r2SCAN molecular dynamics gives the recoil ejection of SiCl from the surface of (100)-oriented Si0.5Ge0.5 (2×1 surface reconstruction, termination of 1 Cl/dimer atom) (8.721 eV recoil along the outward surface normal applied to SiCl as a unit, 2 Si-Si and 1 Si-Ge surface bonds, Si 2.10 Å beneath the topmost atom, 1.22 nm² supercell, T = 0 K, single MD trajectory) a maximum pull-back force F_max(SiCl) of 4.53 eV/Å, an increase in SiCl height at maximum force F_max of 1.16 Å, an outgoing polar angle θ_out of SiCl at the point of escape of 20 deg, a lateral kinetic energy of SiCl as it clears the surface of 0.09 eV, a ro-vibrational KE of SiCl upon detachment from the surface of 0.58 eV and a kinetic energy of the substrate when the SiCl group clears the surface of 0.97 eV.

r2SCAN molecular dynamics gives the recoil ejection of SiCl from the surface of Si(100)-(2×1), with one H on each dimer atom, then modified (H replaced by Cl: 1.7 per nm²) (kick along the outward normal to the group SiCl as a whole, which has 3 Si-Si bonds to the surface and whose Si lies 1.95 Å below the highest atom, 1.18 nm² cell at 0 K, one trajectory after a recoil of 10.16 eV) a maximum pull-back force F_max(SiCl) of 4.95 eV/Å, an increase in SiCl height at maximum force F_max of 1.17 Å, an outgoing polar angle θ_out of SiCl at the point of escape of 36 deg, a lateral kinetic energy of SiCl as it clears the surface of 0.25 eV, a ro-vibrational KE of SiCl upon detachment from the surface of 0.55 eV and a kinetic energy of the substrate when the SiCl group clears the surface of 1.30 eV.